First-principles data

Task: estimate the HSE06-D3(BJ) on r2SCAN+rVV10 geometries result for a 5-monolayer WSe2 film with AbA BaB AbA BaB AbA stacking order (stacking listed bottom to top, anions in uppercase) (remark: not checked against measurements).
Answer: potential step (top vacuum minus bottom vacuum) -0.1 mV and out-of-plane 2D polarisation (positive upwards) -0.001 pC/m

Task: estimate the optB86b-vdW result for a bilayer of α-In2Se3-type In2S3 (fourfold side down) in AbBcA CbBaC stacking (stacking listed bottom to top, anions in uppercase) (remark: not checked against measurements; rough, as the gap is nearly or fully closed; a layer's own planes slip at some shifts, so it may keep its form only by symmetry).
Answer: potential step (top vacuum minus bottom vacuum) -2604.1 mV, interlayer C-mode frequency (rigid-layer approximation) 15.5 cm-1 and ω_LBM (rigid layers) 26.2 cm-1

Q: What does rev-vdW-DF2 give for a parallel heterobilayer of PtSe2 on GaSe with AbbA BcA stacking (stacking order: bottom → top, anions: uppercase, in-plane lattices: strained to match) (remark: not checked against measurements)?
A: The potential step (top vacuum minus bottom vacuum) is -245.8 mV, the interlayer C-mode frequency (rigid-layer approximation) is 14.9 cm-1 and the ω_LBM (rigid layers) is 24.1 cm-1.

Q: What does HSE06-D3(BJ) on r2SCAN+rVV10 geometries give for an antiparallel bilayer of GaSe-type AlS on H-MoTe2 in AbA BaaB stacking (stacking order: bottom → top, anions: uppercase, in-plane lattices: strained to match) (remark: not checked against measurements)?
A: The potential step (top vacuum minus bottom vacuum) is 45.4 mV.

Q: What does HSE06-D3(BJ) on r2SCAN+rVV10 geometries give for a 2 QL α-In2Se3 film (AbBcA BaCcB from bottom to top, four-coordinate sides on the outside) (compressive normal stress of 4 GPa across the layers, letters run bottom to top, capital letters denote anions) (remark: not checked against measurements; a layer's own planes slip at some shifts, so it may keep its form only by symmetry)?
A: The potential step (top vacuum minus bottom vacuum) is 40.1 mV.

Task: estimate the HSE06-D3(BJ) on r2SCAN+rVV10 geometries result for a 3-layer stack of GaSe in AbbA CaaC AbbA stacking (stacking listed bottom to top, anions in uppercase) (remark: not checked against measurements).
Answer: potential step (top vacuum minus bottom vacuum) 0.0 mV and out-of-plane 2D polarisation (positive upwards) 0.000 pC/m

Task: estimate the rev-vdW-DF2 in Quantum ESPRESSO on VASP's geometries result for an antiparallel bilayer of WS2 in AbA BaB stacking (stacking listed bottom to top, anions in uppercase) (remark: not checked against measurements).
Answer: potential step (top vacuum minus bottom vacuum) 0.0 mV

Q: What does HSE06-D3(BJ) on r2SCAN+rVV10 geometries give for a 4-layer stack of MoSe2 in AbA BcB CaC AcA stacking (sites lettered from the bottom, anions in capitals) (remark: not checked against measurements)?
A: The potential step (top vacuum minus bottom vacuum) is -95.5 mV and the out-of-plane 2D polarisation (positive upwards) is -0.846 pC/m.

Task: estimate the optB86b-vdW result for a vdW heterobilayer with MoSe2 as the bottom layer and H-WSTe as the top layer (Te-W-S, Te at the interface) in AbA CbC registry (stacking order: bottom → top, anions: uppercase, in-plane lattices: strained to match) (remark: not checked against measurements).
Answer: potential step (top vacuum minus bottom vacuum) -1224.6 mV, interlayer C-mode frequency (rigid-layer approximation) 8.4 cm-1 and ω_LBM (rigid layers) 24.8 cm-1

Q: What does HSE06-D3(BJ) on r2SCAN+rVV10 geometries give for a bilayer of GaSe-type Ga2SSe (Se-Ga-Ga-S from the bottom) on H-MoTe2 in AbA BaaB stacking (stacking order: bottom → top, anions: uppercase, in-plane lattices: strained to match) (remark: not checked against measurements)?
A: The potential step (top vacuum minus bottom vacuum) is -169.4 mV.

Task: estimate the rev-vdW-DF2 result for an antiparallel bilayer of HfSe2 on GaSe in AbbA AcB stacking (sites lettered from the bottom, anions in capitals, strained to a common lattice) (remark: not checked against measurements).
Answer: potential step (top vacuum minus bottom vacuum) -114.0 mV

Task: estimate the HSE06-D3(BJ) on r2SCAN+rVV10 geometries result for a 4-layer MoS2 nanosheet with AbA–BcB–AbA–BcB interlayer registry (stacking listed bottom to top, anions in uppercase) (remark: not checked against measurements).
Answer: potential step (top vacuum minus bottom vacuum) -49.6 mV and out-of-plane 2D polarisation (positive upwards) -0.439 pC/m